Computed values

trigonal indium gallium tungsten oxide (InGaWO6) (P-31c, no. 163), -1.5% uniaxial strain along [0001], other dimensions held | r²SCAN | calculated electronic band gap: 3.07 eV
tetragonal ZrGaSn2 intermetallic (I4/mmm, no. 139) | PBEsol | density of states within about 0.2 eV of the Fermi energy: 0.649 states/eV per atom | mean carrier speed at the Fermi energy: 4.533 10⁵ m/s
orthorhombic HfCoGa2 intermetallic (Cmcm, no. 63) | PBEsol | bulk modulus: 157 GPa
2H-strontium nickelate, +2.4% biaxial strain in the (11-20) plane, other dimensions held | AM05 (remark: doubtful) | reciprocal of the direction-averaged inverse hole effective mass: 3.295 mₑ
triclinic C12H8N2Te4 (P-1, no. 2) | mBEEF | calculated electronic band gap: 0.00 eV
Pb2AuO2I (R-3m) | PBEsol | electron effective mass m*: 0.44 mₑ
Fe5Ni6Al (Immm), +1.5% uniaxial strain along [001], other dimensions held | PBEsol | magnetic moment: 1.31 μ_B/atom
cubic Laves phase Cr2Nb, -1% uniaxial strain along [110] | r²SCAN | ρ: 7.990 g/cm3 | average nearest-neighbor distance: 2.565 Å | minimum first-shell distance around Cr: 2.414 Å | longest Cr bond length in the first coordination shell: 2.444 Å | mean transverse normal strain: 0.390 %; vs observed: unstrained Cr2Nb (Fd-3m): density 7.76 g/cm³
InAl2P3 (C2/m), at 0.5 GPa | PBEsol | cell volume per atom: 22.2 A^3/atom
orthorhombic BrH3Sn (Pmn2_1, no. 31) | r2SCAN+D3(BJ) | formation energy from the elements: -0.09 eV/atom
BaCu2SnGe (I4mm), -1.2% biaxial strain in the (001) plane | r²SCAN | lattice strain Δd/d0 of the (001) planes: 1.311 %
orthorhombic platinum boride (Pt3B2) (Imma, no. 74) | PET-OMat-S (machine-learned potential) (remark: without LO-TO splitting) | maximum zone-center phonon frequency (no LO-TO splitting): 579 cm^-1
tetragonal Ag2BrCl3Cs3I (I-4m2, no. 119) | r²SCAN | formation energy from the elements: -1.50 eV/atom
orthorhombic AlAsO4 (aluminium arsenate) (C222_1, no. 20), -3% biaxial strain in the (001) plane, other dimensions held | r²SCAN | reciprocal of the direction-averaged inverse hole effective mass: 2.514 mₑ | elastic strain energy: 4.911 meV atom⁻¹ | half-trace of the in-plane stress tensor (compression negative): -1.434 GPa
scheelite gadolinium orthoarsenate, on the lattice of GdTaO4 | HSE12 | maximum atom-resolved spin moment: 6.965 μB
cubic UOs2 intermetallic (Fd-3m, no. 227) | HSE06 | magnetic moment: 0.73 μ_B/atom
monoclinic zinc nitride (ZnN6) (C2, no. 5), at 2 GPa | PBEsol | cell volume per atom: 12.8 A^3/atom
KNaCdSnS4 (I-4), I-4 order with 33% unlike pairs | HSE06 (remark: doubtful: it includes the strain energy of another functional's geometry) | energy measured from that of the I-4 ordering with an unlike-pair fraction of 100%: 122.7 meV atom⁻¹
rhombohedral Hf4Co2Cu intermetallic (R-3m, no. 166), +2.4% uniaxial strain along [0001] | r²SCAN | length of lattice vector a: 4.394 Å | c: 21.80 Å | ρ: 12.24 g/cm3 | average nearest-neighbor distance: 2.663 Å | minimum first-shell distance around Co: 2.648 Å | longest Co bond length in the first coordination shell: 3.118 Å
AgFeSnSe4 (Imma) | r²SCAN | formation energy from the elements: -0.29 eV/atom
YHfNO2 (I212121), at 10 GPa | r²SCAN | reciprocal of the direction-averaged inverse hole effective mass: 1.030 mₑ
HP1-silicon(IV) sulfide, +3.6% shear strain between [010] and [100] | rev-vdW-DF2 | electron effective mass m*: 0.56 mₑ
trigonal strontium hafnium manganese oxide (Sr3HfMn2O9) (P-3m1, no. 164) | rSCAN (remark: doubtful) | electron effective mass m*: 0.58 mₑ
tetragonal potassium calcium fluoride (K3Ca2F7) (I4/mmm, no. 139) | PBEsol (remark: doubtful) | reciprocal of the direction-averaged inverse hole effective mass: 5.553 mₑ
tetragonal francium copper chloride (Fr2CuCl5) (P4/mmm, no. 123), +0.75% biaxial strain in the (001) plane | HSE06 (remark: doubtful: the k-mesh, or the interpolation on it, may be too coarse) | maximum atom-resolved spin moment: 0.660 μB
hexagonal Al3GeMnSiY3 (P-6, no. 174), spins ferromagnetic | mBEEF | density of states within about 0.4 eV of the Fermi energy: 0.428 states/eV per atom | spin polarization around the Fermi energy: -19.94 % | maximum atom-resolved spin moment: 2.907 μB
orthorhombic CrCo2 intermetallic (Pnma, no. 62) | MACE-MPA-0 (machine-learned potential) (remark: without LO-TO splitting) | maximum zone-center phonon frequency (no LO-TO splitting): 239 cm^-1
rhombohedral F6SbTl (R-3, no. 148) | revTPSS (remark: doubtful: it includes the strain energy of another functional's geometry) | formation energy from the elements: -2.24 eV/atom
rhombohedral lithium scandium titanium oxide (LiScTi2O6) (R3, no. 146) | SevenNet-l3i5 (machine-learned potential) | C44: 34.93 GPa | Poisson's ratio (Hill): 0.336 | vL (polycrystal): 7.086 km/s | shear sound speed (polycrystalline): 3.520 km/s | Debye temperature from elastic constants: 532.6 K
SrLa2HfO6 (R-3) | HSE06 | calculated electronic band gap: 5.50 eV
hexagonal YCl3 (yttrium(III) chloride) (P6_3/m, no. 176) | revM06 | calculated electronic band gap: 7.16 eV
orthorhombic GaSbO4 (gallium antimonate) (Pnc2, no. 30) | r²SCAN | GH: 107.1 GPa | VRH-averaged elastic modulus E: 275.8 GPa | Poisson's ratio (Hill): 0.287 | vL (polycrystal): 7.340 km/s | shear sound speed (polycrystalline): 4.010 km/s